DFT results

LAK predicts that Li₃SbSe₄ (space group I4/mmm, No. 139) (remark: doubtful: it includes the strain energy of another functional's geometry) has an E_form of -0.67 eV atom⁻¹.
r²SCAN predicts that Ni₆Al₅Ge (space group Cmmm, No. 65) has an E_form of -0.58 eV atom⁻¹.
r²SCAN-L gives V₆C₃N (space group R3, No. 146) (remark: doubtful: it includes the strain energy of another functional's geometry) an E_form of -0.71 eV atom⁻¹.
PET-OMat-S+D3(BJ) (machine-learned potential) gives ordered Hf₀.₅Zr₀.₅S₁.₇₅Se₀.₂₅ (space group P3m1, No. 156) an E_form of -1.65 eV atom⁻¹.
rev-vdW-DF2 predicts that ordered Sn₀.₅Ge₁.₅O₃ (space group R3, No. 146) has an E_form of -1.56 eV atom⁻¹.
HSE06 predicts that AuTaH₆ (space group R-3m, No. 166) (remark: doubtful: it includes the strain energy of another functional's geometry) has an E_form of 0.48 eV atom⁻¹.
r²SCAN+rVV10 predicts that Nb₅Al₂C₂N (space group R-3m, No. 166) (remark: doubtful: it includes the strain energy of another functional's geometry) has an E_form of -0.75 eV atom⁻¹.
GGA-PBEsol gives Pd3FePt4 (space group P4/mmm) an E_form of -0.10 eV atom⁻¹.
LDA gives AgRu (space group P4/mmm, No. 123) (remark: doubtful: it includes the strain energy of another functional's geometry) an E_form of 0.67 eV atom⁻¹.
r²SCAN predicts that Hf₅Zn₂Al (space group I4/mmm, No. 139) has an E_form of -0.22 eV atom⁻¹.
RPA@r²SCAN gives PtSe₂ (space group R-3m, No. 166) an E_form of -0.40 eV atom⁻¹.
MACE-MPA-0 (machine-learned potential) predicts that CoNi₄Al₅ (space group P3m1, No. 156) has an E_form of -0.21 eV atom⁻¹.
r²SCAN predicts that Mg4SSe3 (space group Pmm2) has an E_form of -1.51 eV atom⁻¹.
GGA-PBEsol predicts that NaSrHfNbO₆ (space group F-43m, No. 216) has an E_form of -2.98 eV atom⁻¹.
WC predicts that HfCrIr₆ (space group P4/mmm, No. 123) (remark: doubtful: it includes the strain energy of another functional's geometry) has an E_form of -0.49 eV atom⁻¹.
rVV10 predicts that C₁₀H₆As₄O₄ (space group Fmmm, No. 69) has an E_form of -0.15 eV atom⁻¹.